Relaxed structures from a DFT study of Hf on Mg's site in MgZnSe2 (P-4m2)

They can include metastable forms and reference structures, such as a clean host or a free molecule. Learned potentials proposed many of the starting structures, and made any amorphous part.

A periodic cell (HfMg23Se48Zn24, charge -2), relaxed in r2SCAN+rVV10:
96
Lattice="0 8.1612 11.6317 8.1612 -12.2419 0 8.1612 12.2419 0" pbc="T T T"
Mg 4.079 -4.083 0.029
Mg 8.158 -4.111 0.032
Mg 12.228 -4.099 0.003
Mg 4.055 -0.012 0.038
Mg 8.19 -0.004 0.016
Hf 15.942 0.337 0.017
Mg 4.077 4.079 0.02
Mg 8.167 4.079 0.012
Mg 12.2 4.126 0.012
Mg 12.363 0.01 0.079
Se 8.148 -6.163 1.516
Se 8.149 -2.048 1.545
Se 4.15 2.036 1.546
Se 8.105 2.038 1.538
Se 12.053 2.113 1.523
Se 4.078 6.109 1.548
Se 8.156 6.129 1.534
Se 8.211 10.26 1.476
Se 12.197 -2.097 1.56
Se 4.102 -2.042 1.558
Se 12.238 6.151 1.568
Se 8.35 -10.064 1.759
Zn 14.187 0.872 2.006
Zn 10.159 -6.133 2.897
Zn 10.118 2.062 2.939
Zn 6.12 6.088 2.924
Zn 10.205 6.123 2.926
Zn 6.13 10.173 2.887
Zn 10.224 10.196 2.934
Zn 6.135 -6.19 3
Zn 10.172 -2.063 2.95
Zn 6.138 -2.046 2.966
Zn 2.224 2.048 3.04
Zn 6.135 2.017 2.978
Se 14.277 3.991 4.213
Se 6.099 -4.084 4.326
Se 10.158 -4.107 4.327
Se 2.094 -0.027 4.343
Se 10.166 0.002 4.312
Se 2.073 4.117 4.348
Se 6.118 4.074 4.335
Se 10.151 4.096 4.322
Se 6.122 8.122 4.291
Se 10.191 8.162 4.313
Se 6.105 12.159 4.317
Se 6.111 -0.01 4.356
Mg 12.292 4.061 5.714
Mg 16.242 4.054 5.726
Mg 12.224 -0.033 5.814
Mg 4.066 8.166 5.806
Mg 8.149 8.177 5.832
Mg 8.163 12.225 5.795
Mg 8.114 -4.094 5.88
Mg 4.087 -0.104 5.944
Mg 8.156 -0.001 5.88
Mg 4.082 4.124 5.867
Mg 8.153 4.114 5.868
Mg 12.226 8.225 5.896
Se 8.184 -6.197 7.326
Se 12.241 2.036 7.311
Se 4.063 2.061 7.327
Se 12.18 6.059 7.281
Se 8.157 14.275 7.31
Se 8.217 -2.043 7.366
Se 8.15 2.07 7.367
Se 4.07 6.164 7.389
Se 8.154 6.154 7.381
Se 4.101 10.175 7.368
Se 8.184 10.203 7.361
Se 12.352 10.169 7.462
Zn 14.246 5.877 8.592
Zn 10.223 2.045 8.721
Zn 6.085 2.15 8.739
Zn 6.152 10.193 8.72
Zn 10.299 10.161 8.689
Zn 6.119 14.197 8.689
Zn 10.188 14.253 8.71
Zn 10.224 -2.076 8.767
Zn 2.016 6.092 8.761
Zn 10.218 6.148 8.761
Zn 6.118 6.192 8.759
Zn 7.245 -1.969 9.668
Se 14.132 7.892 9.913
Se 10.229 0.014 10.107
Se 6.055 0.208 10.144
Se 2.043 4.047 10.118
Se 10.191 4.077 10.114
Se 6.116 4.172 10.134
Se 6.121 12.209 10.124
Se 10.17 12.234 10.093
Se 6.115 16.202 10.112
Se 1.957 8.101 10.211
Se 6.113 8.197 10.159
Se 10.243 8.151 10.161
Mg 8.131 -0.127 11.602
Mg 8.16 16.329 11.63

A periodic cell (HfMg23Se48Zn24, charge -1, atomic moments summing to 0.6 μB), relaxed in r2SCAN+rVV10:
96
Lattice="0 8.1612 11.6317 8.1612 -12.2419 0 8.1612 12.2419 0" pbc="T T T"
Mg 8.152 -8.21 0.016
Mg 4.114 -4.09 0.02
Mg 8.154 -4.093 0.011
Mg 12.193 -4.093 0.021
Mg 4.133 0.03 0.013
Mg 12.17 0.035 0.018
Mg 4.081 4.111 0
Mg 8.15 4.138 0.008
Mg 12.221 4.115 0.006
Se 8.154 -10.389 1.401
Se 8.153 -6.151 1.533
Se 4.081 -2.025 1.522
Se 8.157 -2.035 1.525
Se 12.235 -2.024 1.52
Se 4.091 2.066 1.524
Se 8.152 2.073 1.519
Se 12.216 2.07 1.527
Se 8.154 6.194 1.522
Se 4.055 6.124 1.561
Se 12.249 6.129 1.562
Se 8.158 10.164 1.698
Zn 2.017 2.033 2.845
Zn 14.291 2.035 2.848
Zn 6.129 -6.123 2.944
Zn 10.176 -6.126 2.944
Zn 6.126 -2.048 2.921
Zn 10.19 -2.048 2.92
Zn 6.122 2.083 2.922
Zn 10.181 2.087 2.92
Zn 6.126 6.134 2.904
Zn 10.178 6.143 2.909
Zn 6.03 10.193 3.001
Zn 10.286 10.195 2.999
Se 6.116 -4.069 4.313
Se 10.197 -4.07 4.311
Se 2.037 0.029 4.289
Se 6.122 0.016 4.269
Se 10.182 0.018 4.266
Se 14.27 0.03 4.289
Se 2.023 4.041 4.269
Se 14.28 4.045 4.27
Se 6.1 4.104 4.304
Se 10.204 4.108 4.304
Se 6.083 8.151 4.334
Se 10.232 8.157 4.338
Mg 4.086 0.033 5.793
Mg 8.153 0.046 5.802
Mg 12.217 0.026 5.788
Mg 8.152 4.123 5.813
Mg 16.313 4.069 5.811
Mg 8.155 8.153 5.82
Mg 8.153 12.229 5.809
Mg 8.157 -4.083 5.859
Mg 4.053 4.176 5.858
Mg 12.25 4.176 5.859
Mg 4.05 8.073 5.903
Mg 12.264 8.078 5.91
Se 8.149 -6.148 7.283
Se 8.157 -1.981 7.333
Se 4.097 2.06 7.31
Se 8.153 2.079 7.334
Se 12.206 2.055 7.303
Se 4.09 10.229 7.302
Se 8.157 10.199 7.336
Se 12.217 10.235 7.306
Se 8.153 14.258 7.328
Se 3.951 6.112 7.447
Se 8.159 6.136 7.35
Se 12.365 6.112 7.449
Zn 6.041 6.133 8.62
Zn 10.275 6.134 8.624
Zn 6.088 -1.825 8.667
Zn 10.225 -1.84 8.673
Zn 6.114 2.139 8.724
Zn 10.195 2.136 8.723
Zn 6.111 10.179 8.72
Zn 10.2 10.188 8.729
Zn 6.084 14.201 8.665
Zn 10.216 14.218 8.675
Zn 1.226 6.083 9.479
Zn 15.062 6.072 9.49
Se 6.113 0.12 10.129
Se 10.19 0.115 10.126
Se 6.132 4.142 10.116
Se 10.177 4.141 10.115
Se 6.131 8.148 10.09
Se 10.177 8.152 10.093
Se 2.143 8.381 10.072
Se 14.155 8.394 10.065
Se 6.115 12.205 10.102
Se 10.19 12.216 10.106
Se 6.044 16.128 10.152
Se 10.26 16.147 10.157
Hf 8.138 20.029 11.385
Mg 8.152 8.177 11.627
Mg 8.149 16.428 11.557

A periodic cell (HfMg23Se48Zn24, charge +1, atomic moments summing to 0.7 μB), relaxed in r2SCAN+rVV10:
96
Lattice="0 8.1612 11.6317 8.1612 -12.2419 0 8.1612 12.2419 0" pbc="T T T"
Mg 8.161 -4.085 0.003
Mg 4.093 0.003 0.015
Mg 12.225 0 0.012
Hf 16.312 -0.002 0
Mg 8.163 4.086 0
Se 8.164 -6.134 1.523
Se 4.09 -2.042 1.518
Se 8.162 -2.039 1.517
Se 12.234 -2.042 1.519
Se 4.098 2.046 1.52
Se 8.164 2.042 1.518
Se 12.238 2.044 1.518
Se 4.085 6.122 1.526
Se 8.161 6.131 1.525
Se 12.241 6.121 1.526
Se 8.18 -10.208 1.57
Se 8.149 10.207 1.569
Zn 6.12 -6.119 2.898
Zn 10.206 -6.119 2.9
Zn 6.133 -2.037 2.906
Zn 10.19 -2.037 2.905
Zn 6.137 2.042 2.91
Zn 10.193 2.043 2.905
Zn 14.223 2.046 2.95
Zn 6.121 6.117 2.906
Zn 10.202 6.119 2.904
Zn 2.12 2.048 2.958
Zn 6.049 10.197 2.963
Zn 10.268 10.202 2.95
Se 6.119 -4.08 4.278
Se 10.204 -4.08 4.279
Se 2.049 0 4.311
Se 6.12 0.002 4.284
Se 10.204 0.003 4.28
Se 14.278 0.005 4.31
Se 2.052 4.091 4.299
Se 6.126 4.081 4.287
Se 10.198 4.082 4.283
Se 14.279 4.088 4.294
Se 6.12 8.15 4.303
Se 10.199 8.159 4.295
Mg 8.161 -4.074 5.792
Mg 4.096 0.007 5.824
Mg 8.163 0.019 5.795
Mg 12.228 0.009 5.82
Mg 4.094 4.08 5.819
Mg 8.162 4.082 5.813
Mg 12.231 4.073 5.808
Mg 4.072 8.161 5.813
Mg 8.16 8.162 5.827
Mg 12.248 8.161 5.807
Mg 8.162 12.242 5.833
Mg 8.164 16.309 5.807
Se 8.167 -6.123 7.311
Se 8.164 -2.027 7.312
Se 4.084 2.044 7.344
Se 8.162 2.043 7.334
Se 12.242 2.044 7.342
Se 4.092 6.123 7.339
Se 8.162 6.117 7.341
Se 12.226 6.117 7.325
Se 4.094 10.205 7.332
Se 8.164 10.2 7.348
Se 12.236 10.2 7.335
Se 8.163 14.285 7.344
Zn 6.123 -1.972 8.668
Zn 10.21 -1.964 8.669
Zn 6.126 2.052 8.714
Zn 10.199 2.057 8.71
Zn 14.277 6.048 8.652
Zn 2.046 6.063 8.677
Zn 6.13 6.116 8.73
Zn 10.196 6.116 8.726
Zn 6.126 10.203 8.729
Zn 10.2 10.203 8.73
Zn 6.12 14.271 8.716
Zn 10.204 14.273 8.717
Se 6.121 0.008 10.105
Se 10.211 0.017 10.104
Se 2.045 4.075 10.107
Se 6.126 4.079 10.108
Se 10.198 4.081 10.107
Se 14.275 4.074 10.102
Se 14.289 8.15 10.051
Se 2.026 8.178 10.063
Se 6.113 8.16 10.107
Se 10.206 8.159 10.105
Se 6.126 12.241 10.105
Se 10.202 12.242 10.106
Mg 8.167 0.013 11.609
Mg 4.088 4.075 11.63
Mg 12.234 4.075 11.629
Mg 8.16 8.163 11.628
Mg 12.237 12.249 11.628
Mg 4.091 12.25 11.629
Mg 8.159 16.307 11.608

A periodic cell (HfMg11Se24Zn12), relaxed in r2SCAN+rVV10 with forces of up to 0.23 eV/Å left:
48
Lattice="-4.0806 -8.1612 -5.8158 4.0806 -8.1612 5.8158 -8.1612 4.0806 5.8158" pbc="T T T"
Zn -6.193 -6.169 -3.028
Se -2.108 -4.26 -1.571
Se -6.1 -4.131 -1.607
Se -2.048 -12.221 -1.471
Se -6.093 -8.166 -1.549
Se -1.992 -8.172 -1.5
Mg -8.125 -8.173 -0.024
Mg -4.061 -8.166 -0.018
Mg -8.039 -4.117 0.002
Mg -4.109 -4.13 -0.041
Mg 0.001 -12.229 0.079
Mg 0.034 -8.25 0.089
Se -0.003 -14.488 1.4
Se -4.062 -10.199 1.501
Se -8.156 -6.148 1.514
Se -4.089 -6.137 1.527
Se -0.018 -6.089 1.485
Se -8.136 -2.068 1.48
Se -4.071 -2.073 1.467
Se 0.126 -10.246 1.615
Se 0.016 -2.094 1.619
Zn -1.948 -10.225 2.818
Zn -6.108 -10.037 2.79
Zn -10.191 -2.161 2.818
Zn -6.109 -6.12 2.92
Zn -2.032 -6.133 2.898
Zn -6.107 -2.11 2.863
Zn -10.098 -6.117 3.003
Zn -2.138 -2.058 2.965
Se -2.033 -8.191 4.239
Se -6.029 -12.081 4.287
Se -6.16 -8.148 4.292
Se 1.878 -7.971 4.317
Se -6.138 -4.095 4.281
Se -2.031 -4.094 4.283
Se -6.076 -0.134 4.304
Hf -8.195 3.758 5.551
Mg -4.072 -8.209 5.742
Mg -8.194 0.027 5.698
Mg -4.087 -4.093 5.783
Mg -0.152 -8.061 5.95
Mg -0.028 -4.155 5.882
Se -4.098 -6.163 7.183
Se -4.093 -2.051 7.323
Se -0.145 -6.092 7.474
Zn -6.157 -1.861 8.628
Zn -5.362 -6.166 9.336
Zn -2.878 -6.168 9.336

A periodic cell (HfMg11Se24Zn12, charge -1, atomic moments summing to 0.6 μB), relaxed in r2SCAN+rVV10 with forces of up to 0.13 eV/Å left:
48
Lattice="-4.0806 -8.1612 -5.8158 4.0806 -8.1612 5.8158 -8.1612 4.0806 5.8158" pbc="T T T"
Zn -6.144 -7.284 -3.846
Se -6.146 -4.175 -1.606
Se -2.027 -12.264 -1.515
Se -6.094 -8.173 -1.486
Se -1.986 -8.16 -1.517
Se -2.032 -4.064 -1.488
Mg -8.118 -4.05 -0.077
Mg -4.187 -4.039 -0.06
Mg -4.076 -12.221 0.046
Mg -8.133 -8.109 -0.028
Mg -4.056 -8.132 -0.006
Se 0.272 -14.17 1.545
Se -4.044 -10.156 1.535
Se -0.07 -10.219 1.495
Se -8.128 -6.076 1.514
Se -4.036 -6.079 1.504
Se -0.011 -6.09 1.492
Se -8.035 -2.035 1.506
Se -4.035 -2.037 1.524
Se 0.02 -2.034 1.586
Zn -6.085 -10.18 2.903
Zn -2.027 -6.152 2.935
Zn -10.122 -6.122 2.929
Zn -6.066 -6.077 2.883
Zn -9.992 -2.019 2.94
Zn -6.033 -2.022 2.898
Zn -2.053 -10.259 3.035
Zn -2.032 -2.048 2.974
Se 2.017 -8.223 4.037
Se -1.898 -8.161 4.317
Se -6.051 -8.117 4.262
Se -6.085 -4.059 4.309
Se -2.014 -4.119 4.312
Se -6.114 0.033 4.296
Se -6.246 -12.172 4.372
Mg -3.977 -8.175 5.768
Mg -8.099 -8.142 5.771
Mg -8.118 -4.086 5.834
Mg -4.043 -4.076 5.825
Mg -8.135 0.049 5.816
Mg 0.215 -8.068 5.895
Hf 3.774 -8.053 5.924
Se -4.098 -6.149 7.293
Se -4.053 -2.001 7.311
Se -0.157 -6.025 7.397
Zn -6.153 -6.266 8.573
Zn -6.115 -1.975 8.625
Zn -2.123 -6.054 8.762

A periodic cell (HfMg11Se24Zn12, charge +2), relaxed in HSE06:
48
Lattice="-4.0806 -8.1612 -5.8158 4.0806 -8.1612 5.8158 -8.1612 4.0806 5.8158" pbc="T T T"
Zn -6.23 -6.137 -2.825
Se -2.049 -12.222 -1.502
Se -6.095 -8.173 -1.507
Se -2.029 -8.167 -1.49
Se -6.121 -4.087 -1.523
Se -2.052 -4.108 -1.511
Mg -4.099 -12.206 0.011
Mg -8.139 -8.169 0.008
Mg -4.068 -8.163 0.038
Hf -12.226 -4.085 0.015
Mg -4.093 -4.109 0.016
Mg -8.101 -4.081 0.06
Se 0.004 -14.302 1.532
Se 0.01 -10.205 1.548
Se -8.122 -6.135 1.524
Se -4.062 -6.126 1.535
Se 0.022 -6.12 1.543
Se -8.134 -2.019 1.514
Se -4.085 -2.047 1.501
Se 0.017 -2.035 1.523
Se -4.067 -10.202 1.555
Zn -2.03 -10.192 2.935
Zn -6.109 -10.07 2.868
Zn -6.083 -6.102 2.923
Zn -2.033 -6.117 2.91
Zn -6.105 -2.057 2.915
Zn -10.066 -6.103 2.972
Zn -10.075 -2.07 2.97
Zn -2.146 -2.04 2.961
Se -6.128 -12.238 4.31
Se -1.999 -8.15 4.294
Se 2.084 -8.163 4.303
Se -6.1 -8.132 4.326
Se -6.114 -4.075 4.301
Se -2.021 -4.074 4.283
Se -6.098 -0.019 4.309
Mg -8.151 -8.109 5.79
Mg -4.037 -8.147 5.805
Mg -8.127 -4.083 5.836
Mg -4.068 -4.072 5.789
Mg -8.15 -0.062 5.775
Mg -0.025 -8.15 5.863
Se -4.065 -6.103 7.327
Se -0.011 -6.092 7.34
Se -4.054 -2.05 7.339
Zn -6.093 -6.244 8.655
Zn -2.05 -6.23 8.682
Zn -6.087 -1.924 8.661

A periodic cell (HfMg11Se24Zn12, charge +1, net moment 1 μB), relaxed in HSE06:
48
Lattice="-4.0806 -8.1612 -5.8158 4.0806 -8.1612 5.8158 -8.1612 4.0806 5.8158" pbc="T T T"
Zn -6.172 -6.121 -2.857
Se -2.034 -12.248 -1.508
Se -6.114 -8.165 -1.509
Se -2.024 -8.162 -1.502
Se -6.132 -4.076 -1.512
Se -2.047 -4.082 -1.505
Mg -4.082 -12.23 0.002
Mg -8.159 -8.155 -0.002
Mg -4.07 -8.154 0.01
Hf -12.23 -4.087 0.006
Mg -8.149 -4.077 0.028
Mg -4.093 -4.09 0.013
Se -4.061 -10.198 1.518
Se 0.002 -10.219 1.518
Se -8.149 -6.122 1.52
Se -4.072 -6.122 1.527
Se 0.006 -6.111 1.518
Se -8.151 -2.028 1.514
Se -4.081 -2.04 1.515
Se 0.01 -14.28 1.571
Se 0.006 -2.052 1.572
Zn -2.033 -10.202 2.913
Zn -6.103 -10.128 2.862
Zn -6.105 -6.106 2.912
Zn -2.036 -6.118 2.904
Zn -6.115 -2.043 2.909
Zn -10.128 -6.121 2.955
Zn -10.128 -2.042 2.954
Zn -2.1 -2.049 2.953
Se -6.112 -12.234 4.244
Se 2.055 -8.169 4.242
Se -2.007 -8.16 4.284
Se -6.106 -8.15 4.299
Se -6.116 -4.074 4.294
Se -2.033 -4.088 4.3
Se -6.115 0.002 4.295
Mg -8.145 -8.154 5.797
Mg -4.05 -8.163 5.794
Mg 0.002 -8.165 5.826
Mg -8.139 -4.083 5.826
Mg -4.078 -4.079 5.805
Mg -8.154 -0.016 5.795
Se -4.07 -6.126 7.316
Se 0.014 -6.119 7.322
Se -4.067 -2.037 7.322
Zn -6.111 -6.192 8.67
Zn -2.032 -6.178 8.676
Zn -6.108 -1.981 8.673

A periodic cell (HfMg11Se24Zn12), relaxed in HSE06:
48
Lattice="-4.0806 -8.1612 -5.8158 4.0806 -8.1612 5.8158 -8.1612 4.0806 5.8158" pbc="T T T"
Zn -6.339 -6.054 -2.804
Se -2.094 -4.192 -1.603
Se -2.032 -12.23 -1.503
Se -6.126 -8.127 -1.49
Se -1.991 -8.181 -1.433
Se -6.213 -4.044 -1.435
Mg -0.121 -4.126 -0.104
Mg -4.062 -12.195 0.026
Mg 0.005 -12.135 0.014
Mg -8.159 -8.115 0.037
Mg -4.06 -8.104 0.009
Mg -4.043 -4.054 -0.048
Mg -8.303 -4.006 0.084
Hf -11.91 -4.031 0.268
Se -0.278 -14.165 1.533
Se -4.059 -10.152 1.534
Se -4.04 -6.074 1.536
Se -4.041 -2.018 1.515
Se -7.979 -1.948 1.542
Se 0.022 -10.157 1.597
Se -8.089 -6.1 1.558
Se 0.056 -6.07 1.551
Se -0.012 -2.111 1.583
Zn -10.081 -3.129 2.096
Zn -6.114 -10.09 2.853
Zn -6.052 -6.093 2.939
Zn -1.996 -6.102 2.906
Zn 2.041 -10.271 3.049
Zn -2.032 -10.196 2.956
Zn -10.096 -6.091 2.977
Zn -6.027 -2.007 2.96
Zn -2.116 -2.018 2.982
Se -6.133 -12.255 4.136
Se -6.096 -8.146 4.336
Se -1.964 -8.126 4.306
Se -6.086 -4.056 4.329
Se -2.014 -4.062 4.32
Se 2.238 -8.135 4.389
Se -6.122 0.035 4.356
Mg -4.019 -8.14 5.814
Mg 0.094 -8.142 5.812
Mg -4.056 -4.065 5.836
Mg -8.11 -4.051 5.873
Se -4.173 -6.106 7.322
Se -0.094 -6.103 7.319
Se -4.076 -2.012 7.333
Zn -2.146 -6.234 8.63
Zn -6.076 -2.025 8.763

A periodic cell (HfMg11Se24Zn12, charge -1, net moment 1 μB), relaxed in HSE06:
48
Lattice="-4.0806 -8.1612 -5.8158 4.0806 -8.1612 5.8158 -8.1612 4.0806 5.8158" pbc="T T T"
Zn -6.156 -6.165 -3.072
Se -2.126 -4.309 -1.573
Se -6.099 -4.129 -1.616
Se -2.048 -12.216 -1.462
Se -1.985 -8.158 -1.501
Se -6.096 -8.147 -1.54
Mg -8.121 -8.167 -0.013
Mg -4.054 -8.158 -0.029
Mg -8.08 -4.108 -0.049
Mg -4.111 -4.127 -0.047
Mg -0.008 -12.237 0.082
Mg 0.027 -8.223 0.098
Se 0.003 -14.501 1.349
Se -0.032 -6.037 1.448
Se -4.078 -10.189 1.479
Se -8.161 -6.124 1.501
Se -4.095 -6.132 1.52
Se -8.121 -2.079 1.464
Se -4.045 -2.065 1.45
Se 0.105 -10.241 1.59
Se 0.013 -2.107 1.678
Zn -1.966 -10.216 2.803
Zn -6.105 -10.054 2.844
Zn 1.987 -5.955 2.83
Zn -10.214 -2.174 2.771
Zn -6.085 -2.122 2.848
Zn -6.12 -6.106 2.921
Zn -2.025 -6.129 2.893
Zn -10.116 -6.117 3.005
Zn -2.116 -2.065 2.983
Se -6.016 -12.078 4.244
Se 1.868 -7.985 4.23
Se -2.04 -8.19 4.251
Se -6.162 -8.117 4.308
Se -6.129 -4.091 4.304
Se -2.05 -4.108 4.325
Se -6.056 -0.177 4.316
Hf -8.208 3.686 5.554
Mg -8.2 0.116 5.671
Mg -4.076 -8.19 5.765
Mg -4.095 -4.109 5.845
Mg -0.083 -8.059 5.893
Mg -0.018 -4.167 5.894
Se -4.097 -6.178 7.239
Se -4.089 -2.03 7.329
Se -0.123 -6.119 7.451
Zn -5.382 -6.187 9.416
Zn -2.859 -6.177 9.427

A periodic cell (HfMg11Se24Zn12, charge -2), relaxed in HSE06:
48
Lattice="-4.0806 -8.1612 -5.8158 4.0806 -8.1612 5.8158 -8.1612 4.0806 5.8158" pbc="T T T"
Zn -6.253 -7.146 -3.79
Se -2.166 -12.04 -1.568
Se -6.176 -4.132 -1.6
Se -6.16 -8.172 -1.508
Se -2.001 -8.116 -1.443
Se -2.034 -4.082 -1.414
Mg -0.088 -12.434 -0.105
Mg -8.119 -4.029 -0.051
Mg -4.216 -4.024 -0.059
Mg -4.144 -12.149 -0.01
Mg -8.178 -8.107 0.016
Mg -4.109 -8.1 -0.015
Mg 0.005 -8.104 0.143
Mg -0.004 -4.104 0.115
Se -0.082 -10.314 1.404
Se 0.022 -1.895 1.445
Se -4.046 -10.126 1.531
Se -4.104 -6.059 1.503
Se -8.153 -6.049 1.517
Se -8.075 -2.012 1.525
Se -4.092 -2.005 1.52
Se 0.083 -6.087 1.615
Se 0.227 -14.135 1.745
Zn 1.916 -10.449 2.766
Zn -1.988 -6.13 2.834
Zn -6.078 -10.176 2.898
Zn -6.108 -6.078 2.923
Zn -10.199 -5.976 2.894
Zn -6.072 -2.022 2.943
Zn -2.038 -2.023 2.898
Zn -2.005 -10.231 2.98
Zn -9.986 -2.013 3.041
Se 1.849 -8.392 4.06
Se -6.105 -8.122 4.291
Se -1.981 -8.136 4.299
Se -6.15 -4.053 4.347
Se -2.089 -4.081 4.257
Se -6.161 0.03 4.34
Se -6.244 -12.192 4.411
Mg -4.033 -8.152 5.775
Hf 3.65 -7.796 5.814
Mg -4.085 -4.061 5.836
Mg 0.107 -8.051 5.873
Se -4.157 -6.137 7.314
Se -4.019 -1.999 7.311
Se -0.266 -5.977 7.352
Zn -2.195 -6.066 8.802
Zn -5.064 -1.969 9.572

A periodic cell (HfMg11Se24Zn12, charge -4), relaxed in HSE06:
48
Lattice="-4.0806 -8.1612 -5.8158 4.0806 -8.1612 5.8158 -8.1612 4.0806 5.8158" pbc="T T T"
Zn -2.05 -10.207 -2.911
Zn -6.374 -6.038 -2.823
Se -2.088 -12.244 -1.568
Se -2.088 -4.207 -1.616
Se -2.052 -8.202 -1.472
Se -6.169 -8.139 -1.518
Se -6.326 -3.992 -1.443
Mg -4.1 -4.035 -0.16
Mg -4.066 -12.165 0.033
Mg -0.055 -12.198 -0.04
Mg -4.105 -8.229 0.023
Mg -0.017 -8.037 0.043
Mg -0.171 -4.056 -0.007
Mg -8.571 -3.821 -0.017
Mg -8.184 -8.135 0.062
Se -4.09 -6.058 1.406
Se -8.203 -5.999 1.427
Se -0.005 -10.141 1.524
Se 0.04 -6.033 1.537
Se -4.019 -2.052 1.491
Se 0.008 -1.912 1.456
Se -4.189 -10.19 1.589
Se -7.928 -1.933 1.607
Se -0.269 -14.035 1.695
Zn -10.187 -3.109 2.035
Zn -6.153 -5.851 2.703
Zn -2.106 -10.199 2.803
Zn -2 -6.084 2.783
Zn -1.989 -2.02 2.874
Zn 2.013 -10.31 2.975
Zn -5.977 -2.002 2.972
Se -6.105 -12.675 3.971
Se -2.057 -8.128 4.229
Se -6.117 -7.61 4.345
Se -2.035 -4.072 4.274
Se -6.111 -4.01 4.312
Se 2.138 -8.299 4.367
Se -6.154 -0.047 4.385
Zn -6.39 -9.994 4.502
Mg -4.128 -8.255 5.741
Mg 0.034 -8.219 5.701
Hf -7.756 -11.834 5.753
Mg -4.068 -4.064 5.841
Se -4.203 -6.195 7.228
Se -0.092 -6.196 7.212
Se -3.998 -2.026 7.208
Zn -2.181 -6.5 8.498
Zn -4.753 -2.074 9.499

A periodic cell (HfMg11Se24Zn12, charge -3, net moment 1 μB), relaxed in HSE06 with forces of up to 0.20 eV/Å left:
48
Lattice="-4.0806 -8.1612 -5.8158 4.0806 -8.1612 5.8158 -8.1612 4.0806 5.8158" pbc="T T T"
Zn -6.222 -7.153 -3.821
Zn -2.098 -10.035 -2.953
Se -2.199 -11.998 -1.592
Se -6.159 -4.112 -1.581
Se -6.151 -8.167 -1.489
Se -1.985 -8.116 -1.443
Se -2.012 -4.078 -1.4
Mg -0.14 -12.521 -0.132
Mg -8.132 -4.034 -0.065
Mg -4.137 -12.157 -0.002
Mg -8.173 -8.106 0.012
Mg -4.098 -8.103 -0.018
Mg -4.194 -4.009 -0.046
Mg 0.008 -4.077 0.142
Mg 0.007 -8.131 0.152
Se -0.095 -10.359 1.374
Se -0.02 -1.877 1.434
Se -4.049 -10.118 1.535
Se -4.107 -6.058 1.509
Se -8.166 -6.043 1.518
Se -8.065 -2.02 1.528
Se -4.081 -1.992 1.531
Se 0.063 -6.096 1.602
Se 0.254 -14.15 1.756
Zn 1.897 -10.454 2.767
Zn -6.095 -10.198 2.905
Zn -6.12 -6.088 2.925
Zn -1.991 -6.134 2.853
Zn -6.061 -2.014 2.943
Zn -2.01 -2.02 2.904
Zn -1.996 -10.221 2.972
Zn -9.982 -2.009 3.044
Se 1.87 -8.406 4.026
Se -6.113 -8.125 4.294
Se -1.951 -8.137 4.318
Se -6.15 -4.054 4.348
Se -2.098 -4.087 4.274
Se -6.165 0.038 4.345
Se -6.242 -12.174 4.411
Mg -4.027 -8.167 5.762
Hf 3.652 -7.763 5.795
Mg 0.205 -8.012 5.88
Mg -4.087 -4.078 5.852
Se -4.167 -6.166 7.312
Se -4.025 -2.001 7.289
Se -0.294 -5.963 7.367
Zn -2.209 -6.034 8.812
Zn -5.093 -1.975 9.58

A periodic cell (HfMg11Se24Zn12, net moment 2 μB), relaxed in HSE06:
48
Lattice="-4.0806 -8.1612 -5.8158 4.0806 -8.1612 5.8158 -8.1612 4.0806 5.8158" pbc="T T T"
Hf -4.08 -8.164 -5.804
Zn -6.147 -6.106 -2.858
Zn -1.999 -10.21 -2.848
Zn -2.001 -6.101 -2.85
Se -2.024 -12.272 -1.511
Se -6.13 -8.158 -1.494
Se -2.02 -8.156 -1.494
Se -6.145 -4.06 -1.493
Se -2.044 -4.051 -1.496
Mg -4.074 -8.15 -0.001
Mg -8.206 -4.073 -0.002
Mg -4.094 -4.074 0.011
Mg 0.002 -4.047 0.005
Se -4.06 -10.2 1.496
Se -0.014 -10.224 1.498
Se -8.17 -6.112 1.518
Se -4.084 -6.117 1.524
Se -0.014 -6.102 1.5
Se -8.172 -2.036 1.518
Se -4.08 -2.033 1.526
Se 0.007 -14.249 1.616
Se 0.007 -2.07 1.62
Zn -6.114 -10.174 2.845
Zn -2.038 -10.207 2.904
Zn -6.127 -6.116 2.902
Zn -2.041 -6.122 2.902
Zn -6.128 -2.037 2.898
Zn -2.073 -2.049 2.957
Se -6.105 -12.244 4.196
Se 2.024 -8.169 4.197
Se -6.123 -8.168 4.275
Se -2.021 -8.166 4.281
Se -6.124 -4.077 4.286
Se -2.04 -4.101 4.311
Se -6.136 0.01 4.28
Mg -8.146 -8.196 5.816
Mg -4.073 -8.184 5.779
Mg 0.031 -8.175 5.792
Mg -8.144 -4.081 5.829
Mg -4.089 -4.09 5.805
Mg 0.012 -4.089 5.813
Mg -4.104 0.018 5.806
Se -4.083 -6.148 7.291
Se 0.028 -6.14 7.314
Se -4.084 -2.032 7.295
Zn -6.126 -6.158 8.663
Zn -2.033 -6.153 8.655
Zn -6.125 -2.017 8.668
